Computed values

compound  space group  method  remark  mean high-frequency relative permittivity  n∞ (orientational average)
LiNiO6I  P312  PBEsol  doubtful  6.409  2.532